First-principles data

Task: estimate the ωB97M-V/SMD//B3LYP-D4 with no outer waters result for Sr(C₆H₅O₂)(H₂O)₇⁺ (aq) (square antiprismatic, singlet, ligand bound by 1 phenolic O, protonated at phenolic O; ligand, in any protonation state: catecholate).
Answer: intrinsic atomic orbital charge on Sr 1.79 e, intrinsic atomic orbital charge on the catecholate ligand -0.86 e, mean intrinsic atomic orbital charge per water ligand 0.01 e and intrinsic atomic orbital charge on the most positive H 0.423 e